Zr₃NbGa₂C₂ (zirconium niobium gallium carbide) (P3m1) by r2SCAN -> elastic constant (C11) 275 GPa, elastic constant (C12) 71.2 GPa, elastic constant (C13) 95.2 GPa, elastic constant (C33) 243 GPa, elastic constant (C44) 104 GPa, elastic constant (C14) -0.6 GPa
NaCoNp₂S₄ (sodium cobalt neptunium sulfide) (Cmcm) by r2SCAN -> nearest neighbours (Co–S) 2.26 Å, nearest neighbours (Np–S) 2.75 Å, nearest neighbours (Na–S) 2.94 Å
Gd₂US₅ (gadolinium uranium sulfide) (Pnma) by r2SCAN shifted to the HSE06 gap -> computed onset above band gap 0.08 eV, onset of direct absorption at 10 per μm 2.82 eV, direct absorption at 589 nm 2.1 per μm, efficiency of an ideal solar cell 0.5 μm thick by direct absorption 27.3 %
Ti-Cu-Ga compound Ti₃CuGa₂ (P4/mmm) by r2SCAN -> shear modulus 71.8 GPa, Young's modulus 182 GPa, Poisson ratio 0.26, density 6.37 g/cm³, hydrostatic bulk modulus 129 GPa, universal anisotropy index 0.83
C₁₀H₁₀AgF₆N₄PS (P2₁2₁2) by r2SCAN+rVV10 -> energy above hull 210 meV/atom, cohesive energy 4.71 eV/atom, density 2.30 g/cm³
Mg-Ni-Ga compound Mg₂NiGa₈ (P4/mmm) by r2SCAN -> bulk modulus 70 GPa
Mg₅CoO₆ (magnesium cobalt oxide) (C2/m) by HSE06 -> computed band gap 4.55 eV
Ba-Ca-Mg-Rh compound BaCaMg₂Rh (P4/mmm) by r2SCAN -> elastic constant (C11) 73.7 GPa, elastic constant (C12) 15.2 GPa, elastic constant (C13) 16.4 GPa, elastic constant (C33) 86.2 GPa, elastic constant (C44) 13.5 GPa, elastic constant (C66) 13.5 GPa